First-principles data

With r²SCAN, we obtain for LaWO4Cl (Pnma, No. 62) a field gradient Vzz (La) of -16.3 ×10²¹ V/m², a field gradient's asymmetry (La) of 0.83, a quadrupole coupling size (La) of 81.2 MHz, a highest NQR line (La) of 16.1 MHz, a field gradient Vzz (W) of 15.2 ×10²¹ V/m² and a field gradient's asymmetry (W) of 0.50. With r²SCAN, we obtain for Mg3Pd2Al9 (Immm) a field gradient Vzz (Pd) of 3.80 ×10²¹ V/m², a field gradient's asymmetry (Pd) of 0.02, a quadrupole coupling size (Pd) of 60.6 MHz and a highest NQR line (Pd) of 18.2 MHz. With r²SCAN, we obtain for BaMgAg2Zn2 (P-3m1, No. 164) a field gradient Vzz (Ba) of -8.61 ×10²¹ V/m², a field gradient's asymmetry (Ba) of 0.00, a quadrupole coupling size (Ba) of 49.1 MHz, a highest NQR line (Ba) of 24.6 MHz, a field gradient Vzz (Mg) of 0.97 ×10²¹ V/m² and a field gradient's asymmetry (Mg) of 0.00. With r²SCAN, we obtain for KCuCoSe3 (P2_1/m, No. 11) a field gradient Vzz (K) of -1.43 ×10²¹ V/m², a field gradient's asymmetry (K) of 0.78, a quadrupole coupling size (K) of 2.09 MHz, a highest NQR line (K) of 1.15 MHz, a field gradient Vzz (Cu) of 3.35 ×10²¹ V/m² and a field gradient's asymmetry (Cu) of 0.81. Calculations on K2SnBi (Pbcm) with r2SCAN+rVV10 yield a field gradient Vzz (Sn) of 12.0 ×10²¹ V/m², a field gradient's asymmetry (Sn) of 0.67, a field gradient Vzz (Bi) of -70.0 ×10²¹ V/m², a field gradient's asymmetry (Bi) of 0.37, a quadrupole coupling size (Bi) of 714 MHz and a highest NQR line (Bi) of 118 MHz. With r²SCAN, we obtain for UO3 (P2_12_12_1, No. 19) a field gradient Vzz (U) of 52.0 ×10²¹ V/m² and a field gradient's asymmetry (U) of 0.21. Calculations on Y2NiRhAl (Imm2) with r²SCAN yield a field gradient Vzz (Rh) of -11.4 ×10²¹ V/m², a field gradient's asymmetry (Rh) of 0.89, a field gradient Vzz (Al) of 2.76 ×10²¹ V/m², a field gradient's asymmetry (Al) of 0.69, a quadrupole coupling size (Al) of 9.79 MHz and a highest NQR line (Al) of 2.73 MHz. With r²SCAN, we obtain for Ca2Pd2Pt4P (I4/mmm, No. 139) a field gradient Vzz (Ca) of -1.03 ×10²¹ V/m², a field gradient's asymmetry (Ca) of 0.00, a quadrupole coupling size (Ca) of 1.01 MHz, a highest NQR line (Ca) of 0.217 MHz, a field gradient Vzz (P) of 1.78 ×10²¹ V/m² and a field gradient's asymmetry (P) of 0.00. Calculations on Ba2GaWO6 (R-3m) with r2SCAN+U yield a field gradient Vzz (Ga) of 0.74 ×10²¹ V/m², a field gradient's asymmetry (Ga) of 0.00, a quadrupole coupling size (Ga) of 3.06 MHz and a highest NQR line (Ga) of 1.53 MHz. Calculations on Ca3Ru4Ge4 (I-43m) with r²SCAN yield a field gradient Vzz (Ca) of -5.91 ×10²¹ V/m², a field gradient's asymmetry (Ca) of 0.00, a quadrupole coupling size (Ca) of 5.83 MHz, a highest NQR line (Ca) of 1.25 MHz, a field gradient Vzz (Ru) of -4.40 ×10²¹ V/m² and a field gradient's asymmetry (Ru) of 0.00. Calculations on C14H18N4O2S2Si (C2, No. 5) with r2SCAN+rVV10 yield a field gradient Vzz (S) of 19.5 ×10²¹ V/m², a field gradient's asymmetry (S) of 0.02, a quadrupole coupling size (S) of 32.7 MHz and a highest NQR line (S) of 16.4 MHz. With r²SCAN, we obtain for LaYAg (I4mm) a field gradient Vzz (La) of -4.82 ×10²¹ V/m², a field gradient's asymmetry (La) of 0.00, a quadrupole coupling size (La) of 24.0 MHz, a highest NQR line (La) of 5.14 MHz, a field gradient Vzz (Y) of 4.27 ×10²¹ V/m² and a field gradient's asymmetry (Y) of 0.00.